Computed values

formula; symmetry; method; result
CaCl2·H2O; Pnma; r2SCAN+rVV10; volume 14.9 A^3/atom
ScInF6; R-3; r2SCAN; "electron occupation of the 2p subshell per fluorine atom 5.6; normalized first moment of the occupied F 2p projected density of states about the VBM -1.02 eV"
YRuB4; Pbam; r2SCAN; "shear modulus of elasticity 190 GPa; elastic modulus (E) 447 GPa; Poisson's ratio (μ) 0.18; ρ_calc 6.37 g/cm^3; hydrostatic bulk modulus 231 GPa; universal anisotropy 0.06"
Nb₃Ti₄; P2₁/m, #11; r2SCAN; "electron occupation of the 3d subshell per titanium atom 2.9; band center ε_3d − E_F of occupied Ti states -1.14 eV; electron occupation of the 4d subshell per niobium atom 4.4; band center ε_4d − E_F of occupied Nb states -1.63 eV"
C₁₄H₃₂B₂CoO₁₈; P1̄, #2; r2SCAN+rVV10; conduction-band effective mass at 2° from the c axis 10 m_0
RaP₃; P2₁/c, #14; r2SCAN+rVV10; "electron occupation of the 3p subshell per phosphorus atom 3.8; normalized first moment of the occupied P 3p projected density of states about the VBM -3.35 eV"
Al₁₁Hf₄Si; Pmmm, #47; r2SCAN; "reflectivity at 450 nm 57 %; reflectivity at 550 nm 59 %; reflectivity at 633 nm 61 %; reflectivity at 650 nm 61 %"
UMgTl₂Te₄; P2/m, #10; r2SCAN+rVV10; volume 33.2 A^3/atom
In₃AuNa₃O₈; C2/m, #12; r2SCAN shifted to the HSE06 gap; "refractive index n for 589 nm light polarised at 29° to the c axis 2.06; 589 nm refractive index along an indicatrix axis inclined at 31° to b 2.32; n (λ = 589 nm, E at 23° to a) 3.22"
BaMn2Si2O7; C2/c; r2SCAN+U; "electron DOS effective mass 0.32 m_0; effective conduction band density of states (300 K) 4.6e+18 cm^-3; energy separation to the next conduction band of the same spin 0.73 eV; E_CBM(opposite spin) − E_CBM 0.04 eV; hole effective mass 26 m_0; valence-band density-of-states effective mass 7.1 m_0"
Sc2GaSi; P21/m; r2SCAN; "electron occupation of the 3d subshell per scandium atom 1.8; band center ε_3d − E_F of occupied Sc states -1.59 eV; electron occupation of the 4s subshell per gallium atom 1.2; band center ε_4s − E_F of occupied Ga states -6.60 eV; electron occupation of the 4p subshell per gallium atom 2.6; band center ε_4p − E_F of occupied Ga states -2.57 eV"
Zn₅Ag₂Ni; I4/mmm, #139; r2SCAN; DOS at E_F 0.29 per eV per atom
Ni3Pt2Cu2; C2/m; r2SCAN; "D(E_F) with spin-orbit interaction 0.97 per eV per atom; SOC-corrected cohesive energy 4.59 eV/atom"
Ga₆MgY; P4/mmm, #123; r2SCAN; "real part of the dielectric function at 633 nm -31; dielectric loss factor ε″ at 633 nm wavelength 32"
NpRb₂I₅Cl; I4mm, #107; r2SCAN+rVV10; conduction-band effective mass 6.00 m_0
YMnGe; Pnma; r2SCAN; bulk modulus 82 GPa
CuZrGeAs; P4/nmm, #129; r2SCAN; "real part of the dielectric function at 633 nm 7.1; dielectric loss factor ε″ at 633 nm wavelength 19"
AlAu₇Ag₄; P3̄m1, #164; r2SCAN; "ε″ (interband, 3 eV) 5.8; ε″ (interband, 5 eV) 4.5"
NiMnAs; P6̄2m, #189; r2SCAN; "mean Bader effective charge Q_B of Mn 0.91 e; mean Bader effective charge Q_B of Ni -0.05 e; mean Bader effective charge Q_B of As -0.85 e"
AgPd₂; C2/m, #12; r2SCAN; "absorption cross section per unit volume of a small sphere in water from 400 to 700 nm 19 μm²/μm³; absorption cross section per unit volume of a small sphere in water from 700 to 1350 nm 5.1 μm²/μm³"
C₂₂H₁₄O₃; Cc, #9; r2SCAN+rVV10; "average Bader volume of C 10.7 Å^3; average Bader volume of H 6.4 Å^3; average Bader volume of O 14.9 Å^3"
Pt₃PdSi₂; Pmc2₁, #26; r2SCAN; avg. Im ε_inter for λ from 800 to 2500 nm 27
YBiO4; P21/c; r2SCAN; bulk modulus 126 GPa
Yb(NH2)2; I41/amd; r2SCAN; "reflectivity at 450 nm 7 %; reflectivity at 550 nm 11 %; reflectivity at 633 nm 12 %; reflectivity at 650 nm 12 %"